the reaction Ru(C6H6)(chd)(g) + 31/2 O2(g) → Ru(s) + 12 CO2(g) + 7 H2O(g) (chd: 1,3-cyclohexadiene) was studied in r2SCAN+rVV10//rev-vdW-DF2 (remark: this method missed its lab check, putting depositions too far uphill), where its reaction energy (electronic) equals -64.53 eV, its reaction Gibbs energy at 200 °C with all gaseous species at partial pressures of 1 bar equals -65.61 eV, its reaction Gibbs energy at 300 °C with all gaseous species at partial pressures of 1 bar equals -65.93 eV and its reaction Gibbs energy at 400 °C with all gaseous species at partial pressures of 1 bar equals -66.25 eV.
Within r2SCAN+rVV10//rev-vdW-DF2, the reaction MoO2Br2(g) + 3/8 (CH3)2NNH2(g) → Mo(s) + 3/4 CO2(g) + 3/8 N2(g) + 2 HBr(g) + 1/2 H2O(g) (remark: this method missed its lab check, putting depositions too far uphill) is found to have a reaction energy (electronic) of 1.55 eV, a reaction Gibbs energy at 200 °C with all gaseous species at partial pressures of 1 bar of -0.09 eV, a reaction Gibbs energy at 300 °C with all gaseous species at partial pressures of 1 bar of -0.38 eV and a reaction Gibbs energy at 400 °C with all gaseous species at partial pressures of 1 bar of -0.67 eV.
Within RPBE//rev-vdW-DF2, the reaction Ir(CH2CHCH2)3(g) + 9/2 N2H4(g) → Ir(s) + 9 HCN(g) + 12 H2(g) (remark: this method missed its lab check, putting depositions too far uphill) is found to have a reaction energy (electronic) of 7.99 eV, a reaction Gibbs energy at 200 °C with all gaseous species at partial pressures of 1 bar of -5.35 eV, a reaction Gibbs energy at 300 °C with all gaseous species at partial pressures of 1 bar of -7.48 eV and a reaction Gibbs energy at 400 °C with all gaseous species at partial pressures of 1 bar of -9.65 eV.
the reaction Rh(CH2CHCH2)(CO)2(g) + 5/2 HCHO(g) → Rh(s) + CH3CHCH2(g) + 9/2 CO(g) + 2 H2(g) was studied in RPBE//rev-vdW-DF2 (remark: this method missed its lab check, putting depositions too far uphill), where its reaction energy (electronic) equals 1.63 eV, its reaction Gibbs energy at 200 °C with all gaseous species at partial pressures of 1 bar equals -1.35 eV, its reaction Gibbs energy at 300 °C with all gaseous species at partial pressures of 1 bar equals -1.88 eV and its reaction Gibbs energy at 400 °C with all gaseous species at partial pressures of 1 bar equals -2.41 eV.
the reaction 3 Mo(CO)6(g) + 2 SiH2I2(g) → Mo3Si(s) + SiI4(g) + 18 CO(g) + 2 H2(g) was studied in RPBE//rev-vdW-DF2 (remark: this method missed its lab check, putting depositions too far uphill), where its reaction energy (electronic) equals 12.53 eV, its reaction Gibbs energy at 200 °C with all gaseous species at partial pressures of 1 bar equals 0.92 eV, its reaction Gibbs energy at 300 °C with all gaseous species at partial pressures of 1 bar equals -1.28 eV and its reaction Gibbs energy at 400 °C with all gaseous species at partial pressures of 1 bar equals -3.45 eV.
the reaction 2 MoOCl4(g) + 7 SiH2Cl2(g) → MoSi2(s) + MoO2Cl2(g) + 5 SiCl4(g) + 7 H2(g) was studied in optB88-vdW//rev-vdW-DF2 (remark: this method missed its lab check, putting depositions too far uphill), where its reaction energy (electronic) equals -4.68 eV, its reaction Gibbs energy at 200 °C with all gaseous species at partial pressures of 1 bar equals -6.25 eV, its reaction Gibbs energy at 300 °C with all gaseous species at partial pressures of 1 bar equals -6.51 eV and its reaction Gibbs energy at 400 °C with all gaseous species at partial pressures of 1 bar equals -6.79 eV.
the reaction NiCp2(g) + 2 SiH4(g) → NiSi2(s) + 2 CpH(g) + 3 H2(g) was studied in optB88-vdW//rev-vdW-DF2 (remark: this method missed its lab check, putting depositions too far uphill), where its reaction energy (electronic) equals -2.04 eV, its reaction Gibbs energy at 200 °C with all gaseous species at partial pressures of 1 bar equals -3.06 eV, its reaction Gibbs energy at 300 °C with all gaseous species at partial pressures of 1 bar equals -3.27 eV and its reaction Gibbs energy at 400 °C with all gaseous species at partial pressures of 1 bar equals -3.49 eV.
the reaction TiCl4(g) + 4 SiH2Cl2(g) → TiSi2(s) + 2 SiCl2(g) + 8 HCl(g) was studied in r2SCAN+rVV10//rev-vdW-DF2 (remark: this method missed its lab check, putting depositions too far uphill), where its reaction energy (electronic) equals 9.84 eV, its reaction Gibbs energy at 200 °C with all gaseous species at partial pressures of 1 bar equals 6.51 eV, its reaction Gibbs energy at 300 °C with all gaseous species at partial pressures of 1 bar equals 5.86 eV and its reaction Gibbs energy at 400 °C with all gaseous species at partial pressures of 1 bar equals 5.22 eV.
the reaction 1/2 [NiCl2]2(g) + 1/2 Si3H8(g) → NiSi(s) + 1/2 SiCl4(g) + 2 H2(g) was studied in rev-vdW-DF2 (remark: this method missed its lab check, putting depositions too far uphill), where its reaction energy (electronic) equals -3.76 eV, its reaction Gibbs energy at 200 °C with all gaseous species at partial pressures of 1 bar equals -4.26 eV, its reaction Gibbs energy at 300 °C with all gaseous species at partial pressures of 1 bar equals -4.35 eV and its reaction Gibbs energy at 400 °C with all gaseous species at partial pressures of 1 bar equals -4.44 eV.